Rb2HfBr5F (space group I4mm); r2SCAN+rVV10; 4p orbital population per Rb atom (occupied states) 6.0; normalized first moment of the occupied Rb 4p projected density of states about the VBM -9.48 eV; 5d orbital population per Hf atom (occupied states) 2.0; normalized first moment of the occupied Hf 5d projected density of states about the VBM -2.81 eV; 4p orbital population per Br atom (occupied states) 5.5; normalized first moment of the occupied Br 4p projected density of states about the VBM -1.52 eV
GaAl3 (space group I4/mmm); r²SCAN; 4s orbital population per Ga atom (occupied states) 1.1; occupied Ga 4s band center relative to the Fermi level -5.90 eV; 4p orbital population per Ga atom (occupied states) 2.1; occupied Ga 4p band center relative to the Fermi level -4.47 eV; 3p orbital population per Al atom (occupied states) 2.0; occupied Al 3p band center relative to the Fermi level -4.71 eV
Ba2CuAu3As4 (space group P-4m2); r²SCAN; 4s orbital population per As atom (occupied states) 1.8; occupied As 4s band center relative to the Fermi level -10.98 eV; 4p orbital population per As atom (occupied states) 4.0; occupied As 4p band center relative to the Fermi level -3.29 eV
C9H7N3OS (space group P-1); r2SCAN+rVV10; 2p orbital population per C atom (occupied states) 2.6; normalized first moment of the occupied C 2p projected density of states about the VBM -5.30 eV; 1s orbital population per H atom (occupied states) 0.6; normalized first moment of the occupied H 1s projected density of states about the VBM -6.55 eV; 2p orbital population per O atom (occupied states) 4.7; normalized first moment of the occupied O 2p projected density of states about the VBM -3.33 eV
BaCaLa2Ir (space group P4/mmm); r²SCAN; 5d orbital population per Ir atom (occupied states) 8.1; occupied Ir 5d band center relative to the Fermi level -2.69 eV
Bi4AuTe7 (space group P-3m1); r2SCAN+rVV10; 6s orbital population per Bi atom (occupied states) 1.9; occupied Bi 6s band center relative to the Fermi level -11.00 eV; 6p orbital population per Bi atom (occupied states) 2.7; 5d orbital population per Au atom (occupied states) 9.7; occupied Au 5d band center relative to the Fermi level -4.05 eV; 5s orbital population per Te atom (occupied states) 1.9
Zr2Pd3Si4 (space group Cmce); r²SCAN; 4d orbital population per Zr atom (occupied states) 3.2; occupied Zr 4d band center relative to the Fermi level -2.56 eV; 4d orbital population per Pd atom (occupied states) 9.2; occupied Pd 4d band center relative to the Fermi level -4.65 eV; 3p orbital population per Si atom (occupied states) 2.8; occupied Si 3p band center relative to the Fermi level -4.20 eV
Mo2TeSeS2 (space group P3m1); r2SCAN+rVV10; 4d orbital population per Mo atom (occupied states) 5.2; occupied Mo 4d band center relative to the Fermi level -3.58 eV; 5s orbital population per Te atom (occupied states) 1.8; occupied Te 5s band center relative to the Fermi level -11.62 eV; 5p orbital population per Te atom (occupied states) 4.0; occupied Te 5p band center relative to the Fermi level -3.59 eV
Rh3InSnSe2 (space group R-3m); r²SCAN; 4d orbital population per Rh atom (occupied states) 8.3; occupied Rh 4d band center relative to the Fermi level -2.80 eV; 5s orbital population per In atom (occupied states) 1.2; occupied In 5s band center relative to the Fermi level -5.84 eV; 5p orbital population per In atom (occupied states) 1.8; 5s orbital population per Sn atom (occupied states) 1.5
Rb2NpW3O12 (space group R-3m); r2SCAN+U; 4p orbital population per Rb atom (occupied states) 6.0; normalized first moment of the occupied Rb 4p projected density of states about the VBM -10.67 eV; 6d orbital population per Np atom (occupied states) 1.4; normalized first moment of the occupied Np 6d projected density of states about the VBM -4.13 eV; 5f orbital population per Np atom (occupied states) 3.7; normalized first moment of the occupied Np 5f projected density of states about the VBM -0.91 eV
Y5IrAg4 (space group P4/mmm); r²SCAN; 4d orbital population per Y atom (occupied states) 2.1; occupied Y 4d band center relative to the Fermi level -2.10 eV; 5d orbital population per Ir atom (occupied states) 8.1; occupied Ir 5d band center relative to the Fermi level -2.46 eV; 4d orbital population per Ag atom (occupied states) 9.7; occupied Ag 4d band center relative to the Fermi level -5.26 eV
Mg2CuZn (space group P4/mmm); r²SCAN; 3d orbital population per Cu atom (occupied states) 9.9; occupied Cu 3d band center relative to the Fermi level -3.28 eV; 3d orbital population per Zn atom (occupied states) 10; occupied Zn 3d band center relative to the Fermi level -7.72 eV